Ti$_2$CN (I4$_1$/amd, no. 141), Mg on the Ti site, alloy with ordered site occupancies
functional: r2SCAN
remark: not checked against measurements
defect formation energy of dissolved Mg, chemical potentials fixed by bulk Mg and bulk Ti: 2.54 eV

AlF/D0_23-ZrAl$_3$(110) (Al-terminated)
functional: detailed balance with unit sticking on rev-vdW-DF2
remark: this method missed its lab check on binding energies
log₁₀ of the desorption rate coefficient in s⁻¹ at 200 °C: -1.4
log₁₀ of the desorption rate coefficient in s⁻¹ at 300 °C: 1.5
log₁₀ of the desorption rate coefficient in s⁻¹ at 400 °C: 3.5

α-cristobalite SiO$_2$(101) slab with 4.9 single Si–OH groups per square nanometer of surface, reaction O-H* + Ti(C5Me5)(OMe)3 → O-Ti(OMe)3* + C5Me5H (first ligand exchange), in-plane supercell area of 1.63 nm²
functional: transition-state theory on rev-vdW-DF2//r²SCAN+rVV10
remark: r2SCAN+rVV10 missed its lab check on barriers
log10 of the rate constant (s⁻¹) for reaction from the adsorbed state at 100 °C: -1.5
log10 of the rate constant (s⁻¹) for reaction from the adsorbed state at 200 °C: 1.5
log10 of the rate constant (s⁻¹) for reaction from the adsorbed state at 300 °C: 3.5
log10 of the rate constant (s⁻¹) for reaction from the adsorbed state at 400 °C: 4.9

C (Fd-3m), Se on C's site next to a vacancy of C, in the lowest form on its migration path
functional: PBEsol
remark: depends on the cell's size; a rival form or path lies close; the same calculation in r2SCAN missed its lab check
defect relaxation volume for q = 0: 5.1 Å^3

reaction NiCp(NO)* → Ni(cyclo[CCHCHCHCH])(NO)* + H* on Si-terminated NiSi2(111) precovered with 5.2 CH3 per nm², in-plane cell area 1.15 nm²
functional: rev-vdW-DF2
remark: this method missed its lab check on clean surfaces' barriers
activation energy from the adsorbed reactant: 1.47 eV
transition-state energy relative to the gas-phase reactant: 0.47 eV

Pd substituted at the Hf position in non-crystalline Hf$_{41}$Si$_{11}$N$_{48}$, averaged over sites
functional: RPBE on r²SCAN geometries
remark: not checked against measurements; a learned potential made the glass
E$_f$ of the substitutional defect relative to bulk Pd and bulk Hf: 2.40 eV

NbAl3 (I4/mmm), Ni migration by the vacancy mechanism, on Al's site, paired with a vacancy of Al
functional: r2SCAN
remark: this method missed its lab check
extrinsic diffusion activation energy (fixed vacancy concentration): 1.96 eV

monoclinic hafnium(IV) oxide, N-Cu pair (N$_{O}$–Cu$_{i}$), charge -1, spin 1/2, on the O site with 4 Hf at a mean 2.20 Å, about C1 symmetry, nucleus: O with 4 Hf at 2.06 to 2.34 Å and 1 Cu at 2.24 Å, 2.24 Å from the atom with the most spin
functional: HSE06
remark: this charge is never the stable one
¹⁷O isotropic hyperfine coupling constant: -43.1 MHz
anisotropic ¹⁷O hyperfine coupling constant b (A∥ = a + 2b): -9.36 MHz
oxygen-17 quadrupole coupling constant (QCC): 1.20 MHz
quadrupole asymmetry parameter: 0.19
spin-up minus spin-down electron count in the atom's Voronoi cell: 0.068 electrons
local s-channel spin population (PAW-sphere projection): 0.005 electrons

NiCl$_2$(10-14) surface with one added formula unit of NiCl$_2$, reaction Ni* + 2 Cl* + 2 H(Me2amd)(g) → Ni(Me2amd)2(g) + 2 HCl(g) (Me2amd = N,N'-dimethylacetamidinate) at the added Ni atom (originally bonded to 4 Cl), surface area of 1.44 nm² per cell
functional: ωB97M-V//r²SCAN+rVV10
remark: r2SCAN+rVV10 missed its lab check on which materials etch
overall reaction energy, normalised to the number of atoms removed: 2.00 eV

GaSb (F-43m) with Ge on 6.25% of the Sb sites (1.1×10²¹ cm⁻³), periodic array of neutral dopants, at the undoped r2SCAN+rVV10 lattice, no spin-orbit coupling
functional: r2SCAN
remark: not checked against measurements
free holes per dopant: 1

wurtzite GaN (P63mc), As on N's site next to Zn on Ga's site, charge -1, atom: Zn with 3 N at 2.00 Å and 1 As at 2.26 Å, part of the defect
functional: r2SCAN
ground-state q$_{Bader}$(Zn): 0.96 e

clean (111) surface of palladium, C atom (bonded to H and 2 O) of intact adsorbed HCOOH, coverage 0.95 × 10¹⁴ cm⁻²
functional: RPBE ΔSCF on r²SCAN+rVV10 geometries
C 1s BE (vs. E$_F$, one-point calibration to experiment): 287.35 eV

H$_2$* → 2 H* on Co/Si-terminated CoSi(100) with 17.9 H atoms per nm² preadsorbed, in-plane cell area 1.17 nm²
functional: r²SCAN+rVV10//rev-vdW-DF2
remark: not checked against measurements; the slab's lower magnetic state isn't used
reaction energy for separately adsorbed reactants and products: -0.14 eV

aqueous-phase [Fe(C$_4$H$_2$O$_4$)(H$_2$O)$_4$]+, octahedral, sextet, ligand bound by 2 carboxyl O; ligand, in any protonation state: maleate
functional: ωB97M-V/SMD//B3LYP-D4 with no outer waters
minimum Wiberg bond order between Fe and a carboxyl O of the ligand: 0.42
WBI_max for Fe–O(carboxyl): 0.43
lowest Wiberg index between iron and an aqua ligand: 0.19
largest Fe–water Wiberg bond order: 0.22

tetragonal rutile tin(IV) oxide, Bi on the Sn site, total magnetic moment 0 μB for q = +1 and 1 μB for q = 0
functional: HSE06
remark: such energies were too low in their lab check
vertical optical ionization energy, electron to the conduction band, initial charge state 0: 1.45 eV
vertical emission energy for radiative capture of a hole by the defect in charge state 0: 1.41 eV

amorphous In-Ga oxide (In:Ga = 1:5), Ga atom (with a share of the trapped electrons; neighbours O at 1.88, 1.97 and 1.99 Å; nearest metal Ga at 2.63 Å; 1.53 Å from the defect) at an O vacancy (charge 0; the missing O was bonded to 3 Ga; nearest metals Ga at 1.5 Å, Ga at 1.7 Å, Ga at 1.9 Å, Ga at 3.6 Å and Ga at 3.6 Å)
functional: r2SCAN
remark: a learned potential made the glass
n$_s$(defect) − n$_s$(no defect) within the same atom's sphere: 0.13

the aqueous cleavage of the Si-O bond of Si(OSiH3)(OH)F-OSiH3 (a cluster model of SiO2) by HF with HCl, 3 further explicit waters, etchant at 1 mol/L, its parts already together, associative path
functional: LC-ωPBE-D3(BJ)/SMD//B3LYP-D4
remark: this method missed its lab check
Gibbs free energy barrier at 25 °C (largest rise from the reactants or any preceding minimum): 56.4 kJ mol⁻¹
log₁₀(k$_{TST}$/s⁻¹) per bond (25 °C, [preassociated etchant] = 1 M): 2.9

bare β-Si3N4(0001), reaction SiH3* → SiH2* + H* (further dissociation; following SiH3(NiPr2) → SiH3* + NiPr2*; the grafted Si is bonded to one N of the surface), in-plane supercell area of 1.50 nm²
functional: RPBE//r²SCAN+rVV10
remark: not checked against measurements
reaction energy (E$_{products}$ − E$_{reactants}$): 0.26 eV
reaction energy (to the product, at the best site found): -0.95 eV

Ga vacancy near the HfO$_2$/GaN(0001) interface, d = 3.5 Å from interface 1 into GaN, (0001) Ga-face of GaN abutting HfO$_2$, NN: 4 N
functional: TASK
remark: one site in one model; a metastable level in HSE06; includes a wider rearrangement of the stack; a broken-symmetry spin state; the same calculation in HSE06 missed its lab check
(+1/0) charge transition level above the VBM of GaN: 1.16 eV

alpha-Ga2O3 (R-3c), N on O's site, charge +5, N relaxed off the site, like an interstitial beside a vacancy, no free-carrier scattering, 1e20 defects/cm³, averaged over directions
functional: PBEsol (partly with r²SCAN force constants) + T-matrix and Boltzmann transport
remark: the same calculation in r2SCAN missed its lab check on dopants that give free carriers; the defect's scattering is probably a little low
relative decrease in lattice thermal conductivity κ$_L$ at room temperature: 36 %
300 K thermal resistivity rise due to defects: 37 m K/kW

Ta4N5 (I4/m), Sc migration by the interstitial mechanism
functional: optB86b-vdW on r²SCAN geometries
remark: not checked against measurements; a lower path may be missing
diffusion barrier along [001]: 5.37 eV
upper bound on the migration barrier for three-dimensional diffusion: 5.58 eV
dissolution energy of Sc at the rate-limiting saddle point (reference: bulk scandium): 3.50 eV

wurtzite ZnO with Sn on 4.17% of the cation sites and compensating vacancies on 4.17% of the cation sites, stress-free, one quasi-random Zn44Sn2O48 cell, uniform polarization reversal through the layered hexagonal structure
functional: PBEsol
remark: the same calculation in r2SCAN+rVV10 missed its lab check; real films switch at far lower fields
E$_c$ (intrinsic, max. path slope, forward): 11.4 MV/cm
E$_c$,int from the path's maximum slope, backward direction: 12.3 MV/cm

reaction Ni(CH2CHCH2)(Cp)* → Ni(CH2CHCH)(Cp)* + H* on Ni/Si-terminated NiSi(111) precovered with 7.8 Ni per nm², in-plane cell area 1.16 nm²
functional: rev-vdW-DF2
remark: the barrier may be far too high, as the path may not begin at the reactant's lowest pose
d$_{TS}$(C-H), breaking bond: 1.70 angstrom
ν$_{imag}$ of the transition state (magnitude, slab frozen): 908 cm⁻¹
q$_{ads}$(TS), net Bader charge: -0.52 e
change in forward activation energy on including zero-point energy: -0.08 eV

an O vacancy near the interface of ZrO2/SiO2 on Si(001), 0.1 Å into the amorphous ZrO2 from interface 3, the second interface of SiO2 with ZrO2, at a site bonded to 1 Si + 2 Zr
functional: TASK
remark: one site in one model; a lower structure may be missing; the same calculation in HSE06 missed its lab check
+2/0 trap level above the silicon valence band edge: 0.08 eV

zinc-blende ZnS (F-43m, no. 216), Na-Na pair (Na$_{Zn}$–Na$_{Zn}$), global-minimum configuration found for each charge state
functional: HSE06
remark: not checked against measurements
lowest eigenvalue of the elastic dipole tensor in charge state 0 (positive for lattice expansion): 3.7 eV
intermediate eigenvalue of the elastic dipole tensor in charge state 0 (positive for lattice expansion): 13.7 eV
largest principal value of the elastic dipole tensor in charge state 0 (positive for lattice expansion): 15.0 eV

amorphous In-Ga-Zn oxide (In:Ga:Zn = 2:1:3), 10 non-hydroxyl O atoms (those within 4 Å of the defect) at interstitial H (charge -1; as a hydroxyl; nearest metals Zn at 2.6 Å, Zn at 2.6 Å, In at 2.6 Å, In at 2.8 Å and In at 2.8 Å)
functional: r2SCAN
remark: not checked against measurements; a learned potential made the glass; it may ionize in a larger cell; metals trap two of the electrons, and in HSE06 such forms are almost never as stable as charge +1; includes a lasting rearrangement of the glass; without the cell's charged background, about 0.2 eV higher per unit of positive charge
mean O 1s ΔBE (initial state, same atoms, defective minus defect-free): 0.04 eV

CuCl* → Cu* + Cl* on θ-CuAl$_2$(001) (Al-terminated) with 5.5 Cu/nm² preadsorbed, in-plane cell area 1.46 nm²
functional: harmonic transition-state theory on RPBE//rev-vdW-DF2
remark: the surface itself rearranges; an adsorbed state may be short-lived; the layer has a lower arrangement that the search missed; the layer rearranges into a lower form than its reference; a lower path, on which other bonds change too, may exist
log10 of the backward rate constant in site⁻¹ s⁻¹ at 300 °C and unit coverages: 7.4

CO$_2$ on the fluorinated (111) surface of bixbyite Y$_2$O$_3$ carrying 3.1 bridging F atoms per nm², 0.52 intact molecules per nm²
functional: r²SCAN+rVV10
remark: not checked against measurements
adsorption energy (negative if bound): -1.35 eV

interstitial H close to the interface of HfO$_2$ on the In-terminated (001) surface of InP, 0.5 Å into the amorphous HfO2 from interface 2, the lower cation-terminated (001) face of InP against HfO2, bonded to 1 H at charge +1, bonded to 1 Hf + 1 In at charge -1
functional: HISS
remark: one site in one model; shallow levels aren't counted; the defect moves or rebonds away from this site
q (E$_{VBM}$ ≤ E$_F$ ≤ E$_{CBM}$, InP): 1 e

non-crystalline In–Ga–Zn oxide with [In]:[Ga]:[Zn] = 3:2:1, O atom (bonded to 1 In, 1 Ga and 1 Zn; 2.54 Å from the defect) at an O vacancy with one H 2.0 Å away (charge -1; as H on metal; the missing O was bonded to 3 In and 1 Ga; the metals nearest to the vacant site are Ga at 1.8 Å, In at 1.8 Å, In at 2.2 Å, In at 2.4 Å and Ga at 3.8 Å)
functional: r2SCAN
remark: not checked against measurements; a learned potential made the glass; it may ionize in a larger cell; metals trap two of the electrons, and in HSE06 such forms are almost never as stable as charge +1; without the cell's charged background, about 0.2 eV higher per unit of positive charge; with the core hole its sign may differ
O 1s binding energy shift in the initial-state approximation, relative to the O mean in the pristine film: -0.23 eV
initial-state ΔBE(O 1s) vs. the same atom without the defect: -0.28 eV

a-In-Ga-O (cation ratio In:Ga = 1:1), O atom (bonded to 1 In and 2 Ga; 2.58 Å from the defect) at an O vacancy (charge +2; the missing O was bonded to 3 Ga; nearest metals Ga at 2.2 Å, Ga at 2.2 Å, Ga at 2.8 Å, Ga at 2.9 Å and Ga at 3.5 Å)
functional: LAK on r²SCAN geometries
remark: such values missed their lab check; a learned potential made the glass
nuclear quadrupole coupling constant C_Q of ¹⁷O: 5.16 MHz

N dangling bond (backed by three Si) with added F near the interface of Si3N4 on Si(111), depth in a-Si$_3$N$_4$ = 5.1 Å, relative to interface 1
functional: HISS
remark: one site in one model; the site was built around H, so may be tight; a lower structure may be missing; not checked against measurements
F detachment energy to a free atom (electron chemical potential at the Si valence band top, positive if bound): 0.75 eV
F binding energy with respect to the isolated atom, Fermi energy at the centre of the Si band gap (positive if binding is favourable): 0.05 eV
F detachment energy to a free atom (electron chemical potential at the Si conduction band bottom, positive if bound): -0.65 eV